Simulation summary

IrPt4 in I4/m, No. 87 by r2SCAN -> lowest zone-center optical phonon frequency (negative if imaginary) 98.17 cm⁻¹
Co5Ta in Cmmm, No. 65, keeping the TaRh5 lattice by r2SCAN -> lowest zone-center optical phonon frequency (negative if imaginary) 82.28 cm⁻¹
L12 Pt3Ag in Pm-3m, +2% uniaxial strain along [110] by PET-OMat-S (machine-learned potential) -> lowest zone-center optical phonon frequency (negative if imaginary) 102.5 cm⁻¹
cinnabar CdTe in P3_121, No. 152, (10-10) in-plane biaxial strain of +2.4% by PBEsol -> lowest zone-center optical phonon frequency (negative if imaginary) 14.40 cm⁻¹